Simulation summary

Task: estimate the harmonic transition-state theory on RPBE//rev-vdW-DF2 result for the reaction SiCl4* → SiCl3* + Cl* on Si-terminated C54-TiSi2(111) precovered with 13.2 F per nm² (1.36 nm² cell) (remark: the layer has a lower arrangement that the search missed; the barrier may be too high, as the path starts above the reactants' lowest state; the surface itself rearranges; counts from the reactant's rearranged layer; the top may be too high, as its layer is in a higher form than the reactant's; the search may have missed a lower arrangement of the layer; may include a further rebuilding of the surface; the layer is metastable; may be too fast, as any rise to the separated fragments isn't counted).
Answer: log10 of the reaction probability per collision from the gas (300 °C, if the layer doesn't block it) -38.4

Task: estimate the harmonic transition-state theory on rev-vdW-DF2 result for the reaction Ir(MeCp)(chd)* → Ir(cyclo[C(CH2)CHCHCHCH])(chd)* + H* on Ir(211) precovered with 5.5 H per nm² (1.82 nm² cell, chd: 1,3-cyclohexadiene) (remark: this method missed its lab check on clean surfaces' barriers; may be too fast, as any rise to the separated fragments isn't counted).
Answer: log10 of the reaction probability per collision from the gas (300 °C, if the layer doesn't block it) 0.0

Q: What does harmonic transition-state theory on optB88-vdW//rev-vdW-DF2 give for the reaction Ru(CH2CHCH2)2(cod)* → Ru(cyclo[CCH2CH2CHCHCH2CH2CH])(CH2CHCH2)2* + H* on Ru(0001) precovered with 7.5 CO per nm² (1.59 nm² cell, cod: 1,5-cyclooctadiene) (remark: the same calculation in rev-vdW-DF2 missed its lab check on clean surfaces' barriers; the barrier may be too high, as the path starts above the reactants' lowest state; any barrier to entering the layer is left out; may be too fast, as any rise to the separated fragments isn't counted)?
A: The log10 of the reaction probability per collision from the gas (300 °C, if the layer doesn't block it) is -4.1.

Q: What does harmonic transition-state theory on r2SCAN+rVV10//rev-vdW-DF2 give for SiI3CH3* → CH3* + SiI3* on the Si-terminated HfSi(210) surface (b < c < a) (remark: the same calculation in rev-vdW-DF2 missed its lab check on barriers; it probably has a faster way to split; only an estimate, as no saddle converged)?
A: The log10 of the reaction probability per collision from the gas (300 °C) is 0.0.

Q: What does harmonic transition-state theory on optB88-vdW//rev-vdW-DF2 give for the reaction NH3* → NH2* + H* on Rh(211) precovered with 5.6 Cl per nm² (1.07 nm² cell) (remark: the same calculation in rev-vdW-DF2 missed its lab check on clean surfaces' barriers; the barrier may be too high, as the path starts above the reactants' lowest state; the layer rearranges into a higher form than its reference, and a lower one may exist; any barrier to entering the layer is left out)?
A: The log10 of the reaction probability per collision from the gas (300 °C, if the layer doesn't block it) is -5.0.

Task: estimate the harmonic transition-state theory on r2SCAN+rVV10//rev-vdW-DF2 result for the reaction Co(iPr-dad)2* → Co(CH3CH(CH3)NCHCNCH(CH3)CH3)(iPr-dad)* + H* on Co/Si-terminated CoSi(100) precovered with 10.2 H per nm² (1.56 nm² cell, iPr-dad: 1,4-diisopropyl-1,4-diazabutadiene) (remark: the same calculation in rev-vdW-DF2 missed its lab check on clean surfaces' barriers; any barrier to entering the layer is left out; the slab's lower magnetic state isn't used; may be too fast, as any rise to the separated fragments isn't counted).
Answer: log10 of the reaction probability per collision from the gas (300 °C, if the layer doesn't block it) -13.2

Q: What does harmonic transition-state theory on optB88-vdW//rev-vdW-DF2 give for the reaction Ru(dmbd)(CO)3* → Ru(CO)3* + dmbd* on Al-terminated RuAl(100) precovered with 1.2 dmbd per nm² (1.61 nm² cell, dmbd: 2,3-dimethylbutadiene) (remark: the same calculation in rev-vdW-DF2 missed its lab check on clean surfaces' barriers; any barrier to entering the layer is left out; may be too fast, as any rise to the separated fragments isn't counted)?
A: The log10 of the reaction probability per collision from the gas (300 °C, if the layer doesn't block it) is 0.0.

Q: What does harmonic transition-state theory on RPBE//rev-vdW-DF2 give for the reaction SiH4* → SiH3* + H* on Si-terminated tetragonal WSi2(112) precovered with 7.2 Si per nm² (1.24 nm² cell)?
A: The log10 of the reaction probability per collision from the gas (300 °C) is -11.8.